r²SCAN+rVV10 gives a single Pt adatom on graphene under 3% of biaxial tension a shortest adatom–C bond length at the global-minimum site of 2.06 Å, a h_ad at the global-minimum site (zero at the clean surface's outermost atom) of 2.09 Å, a net atomic charge from Bader analysis at the most stable site of 0.05 e and a size of the adatom's Hirshfeld spin moment at its lowest-energy binding site of 0.00 μB.
r2SCAN meta-GGA gives an As dangling bond, one As, one Ga and one In backbond, near the Al₂O₃/In₀.₅Ga₀.₅As(001) interface with As-terminated In₀.₅Ga₀.₅As (1.3 Å into the In0.5Ga0.5As from interface 1, the upper As-terminated (001) face of In0.5Ga0.5As against Al2O3, total charge 0, reaction: As-H + NH3 → As-NH2 + H2) (remark: one path at one site in one model; may include a change elsewhere in the stack; not checked against measurements) a forward energy barrier of 2.08 eV, a reverse reaction barrier of 0.98 eV and a reaction energy (negative = exothermic) of 1.10 eV.